Q: What does DFT (PBEsol) give for the (111) surface of C (Fd-3m) (6.2 Å film, hydrogen-capped)?
A: The nucleus-to-nucleus film thickness excluding hydrogen atoms is 4.577 angstrom and the closest contact distance among atoms other than hydrogen is 1.531 angstrom.